Simulation summary

## wurtzite ZnO (P63mc), Cu on Zn's site next to N on O's site, charge +2, spin 1, about Cs symmetry, nucleus: O with 4 Zn at 1.92 to 2.02 Å, 3.93 Å from the atom with the most spin
PBEsol on HSE06 geometries results
quadrupole coupling eQVzz/h of ¹⁷O: -0.52 MHz
net spin on the atom (in its Voronoi cell): 0.002 electrons

## low quartz (SiO₂), Al_Si–Al_Si pair, charge -1, spin 1/2, about C1 symmetry, nucleus: O with 2 Al at 1.81 to 1.82 Å, with the most spin
r2SCAN on HSE06 geometries results
quadrupole coupling eQVzz/h of ¹⁷O: -14.1 MHz
net spin on the atom (in its Voronoi cell): 0.817 electrons

## baddeleyite-type HfO₂, Oᵢ–Si_Hf pair, charge +1, spin 1/2, about C1 symmetry, nucleus: O with 4 Hf at 2.12 to 2.24 Å, 3.58 Å from the atom with the most spin
r2SCAN on HSE06 geometries results
quadrupole coupling eQVzz/h of ¹⁷O: -0.77 MHz
net spin on the atom (in its Voronoi cell): 0.022 electrons

## alpha-Al2O3 (R-3c), interstitial O, charge -1, spin 1/2, about C2 symmetry, nucleus: O with 4 Al at 1.82 to 1.99 Å, 2.16 Å from the atom with the most spin, mean of 2 alike
r2SCAN on HSE06 geometries results
remark: this charge is never the stable one
quadrupole coupling eQVzz/h of ¹⁷O: 2.01 MHz
net spin on the atom (in its Voronoi cell): 0.043 electrons

## ZnGaInO₄ (P2/m), Gaᵢ, Ga and Zn ordered in rows, charge +2, spin 1/2, about Cs symmetry, nucleus: O with 1 Ga at 1.91 Å, 1 Zn at 2.08 Å and 2 In at 2.22 Å, 2.96 Å from the atom with the most spin, mean of 2 alike
r2SCAN on HSE06 geometries results
remark: this charge is never the stable one
quadrupole coupling eQVzz/h of ¹⁷O: -2.61 MHz
net spin on the atom (in its Voronoi cell): 0.079 electrons

## anatase (TiO₂), Sn_Ti, charge +1, spin 1/2, about C2v symmetry, nucleus: O with 3 Ti at 1.92 to 1.99 Å, 2.71 Å from the atom with the most spin, mean of 4 alike
PBEsol on HSE06 geometries results
remark: the sign means little, as η is near 1
quadrupole coupling eQVzz/h of ¹⁷O: 1.15 MHz